Calculated properties

Rb2AuAs (Cmcm); r2SCAN+rVV10; computed band gap: 1.2 eV
Mn<sub>2</sub>Ga<sub>2</sub>S<sub>5</sub> (#164); r2SCAN; holes' distance to the next band at their edge: 0.46 eV; electrons' least distance to the next band, among the states near their edge: 0.25 eV; holes' least distance to the next band, among the states near their edge: 0.30 eV
Sr2Tl3In3 (P-6m2); r2SCAN; volume: 30 Å³/atom
InGa<sub>2</sub>Se<sub>3</sub> (#1); r2SCAN+rVV10; mean mass of the heavier carrier: 0.36 mₑ
KLaSn<sub>2</sub>O<sub>6</sub> (#31); r2SCAN; formation energy: -2.3 eV/atom
In3I2Cl (Cmcm); r2SCAN+rVV10, averaged at 300 K; mean hole mass: 0.29 mₑ
LaAu<sub>2</sub> (#74); r2SCAN+rVV10; formation energy: -0.9 eV/atom
TlFe<sub>3</sub>Te<sub>3</sub> (#11); r2SCAN+rVV10; net magnetic moment: 0.0 μB/atom